Calculated properties

Crystal	System	Theory	Remark	Thermodynamic charge-state transition energy (+3/+1) from the valence band top of In$_{0.5}$Al$_{0.5}$As [eV]	CTL (+3/+1) depth below the In$_{0.5}$Al$_{0.5}$As CBM [eV]	Thermodynamic charge-state transition energy (+2/+1) from the valence band top of In$_{0.5}$Ga$_{0.5}$As [eV]	CTL (+2/+1) depth below the In$_{0.5}$Ga$_{0.5}$As CBM [eV]	Thermodynamic charge-state transition energy (+2/+1) from the valence band top of In$_{0.5}$Al$_{0.5}$As [eV]	CTL (+2/+1) depth below the In$_{0.5}$Al$_{0.5}$As CBM [eV]
an As vacancy near the interface of pseudomorphic In0.5Al0.5As on In0.5Ga0.5As(001)	2.2 Å into the In0.5Al0.5As from interface 1, at a site bonded to 2 Al + 2 In	HSE06	one site in one model; one charge is only metastable; this method missed its lab check	-0.10	1.43	-0.60	1.11	-0.38	1.71